Simulation summary

* tetragonal W₆PtRh in P4/mmm, no. 123, -1% axial strain in the [001] direction: MS0 calculated band gap 0.00 eV
* tetragonal FeNi₄Zn₃ in P4/mmm, no. 123: SevenNet-l3i5 (machine-learned potential) elastic constant C44 77.99 GPa, Poisson's ratio (Hill average) 0.358, longitudinal speed of sound in a polycrystal 5.057 km/s, transverse speed of sound in a polycrystal 2.380 km/s, elastic Debye temperature 349.2 K
* rhombohedral Y₂IrNi₃ in R3̄m, no. 166: PBEsol density of states within about 0.2 eV of the Fermi level 0.909 states/eV per atom
* O1-nickel(IV) oxide, +1.5% axial strain in the [0001] direction: mTASK hole mass (harmonic mean over directions) 3.095 m_e
* rhombohedral Sc₄Ir₃ in R3̄m, no. 166: LDA density of states within about 0.2 eV of the Fermi level 0.575 states/eV per atom
* triclinic C₆H₂₈N₆S₆Ge₂ in P1̄, no. 2: LDA (remark: doubtful: the cell isn't fully relaxed) hole mass (harmonic mean over directions) 9.310 m_e
* trigonal AgCoCu₂Al₆ in P3m1, no. 156: PET-OMat-S (machine-learned potential) lowest optical phonon at the zone centre (negative if imaginary) 74.40 cm⁻¹
* TiMnIrRu in P-43m: r2SCAN net moment 1.05 μB/atom
* orthorhombic WRu₆Ti₅ in Cmmm, no. 65: MS-PBEl energy of formation -0.65 eV/atom
* monoclinic Pd₂PtCd₂S₈ in C2/m, no. 12: r2SCAN (remark: doubtful) hole mass (harmonic mean over directions) 2.878 m_e
* CrWN2 in R3m, spins up-up-down: HSE06 calculated band gap 0.00 eV
* WMnFeAl in F-43m: r2SCAN energy of formation -0.10 eV/atom
* orthorhombic In₃GaTe₄ in Pmmm, no. 47, -1.6% axial strain in the [010] direction: PET-OMAD-S (machine-learned potential) energy relative to the unstrained cell 1.449 meV/atom, uniaxial stress, positive in tension -1.075 GPa
* orthorhombic PbRuO₃ in Pnma, no. 62, at 8 GPa: HSE06 calculated band gap 0.00 eV
* trigonal KFeAlH₆ in P312, no. 149: HSEsol calculated smallest direct gap 3.397 eV
* orthorhombic Nb₃V in Cmcm, no. 63: BEEF-vdW density of states within about 0.2 eV of the Fermi level 1.579 states/eV per atom
* trigonal Ca₂TeCl₂ in P3̄m1, no. 164: HSE06+D3(BJ) calculated band gap 3.57 eV
* monoclinic Cs₂HfF₄Br₂ in C2/m, no. 12: DD-RSH-CAM calculated smallest direct gap 8.527 eV
* monoclinic MoReTe₄ in P2₁/m, no. 11: rev-vdW-DF2 density of states within about 0.4 eV of the Fermi level 0.456 states/eV per atom
* triclinic Ca₂MnCrF₁₀ in P1̄, no. 2, at 6 GPa: PBEsol+DMFT largest lasting moment of a d shell in the paramagnet 3.911 μB, largest instantaneous moment of a d shell 3.960 μB
* Ir3Ge7-type trimolybdenum heptaantimonide, -2% axial strain in the [001] direction: LDA density of states within about 0.4 eV of the Fermi level 0.816 states/eV per atom
* TaAu in P4/mmm: HSE12s elastic Debye temperature 277.9 K
* Nb2P3 in C2/m: PET-OMat-S (machine-learned potential) energy of formation -0.58 eV/atom
* hexagonal TmCuGe in P6₃mc, no. 186, +2.4% axial strain in the [112̄0] direction: PBEsol lattice constant a 4.206 Å, lattice constant c 7.094 Å, density 9.209 g/cm³, mean distance to the nearest neighbour 2.595 Å, shortest distance from Cu to its first shell of neighbours 2.438 Å, longest distance from Cu to its first shell of neighbours 2.469 Å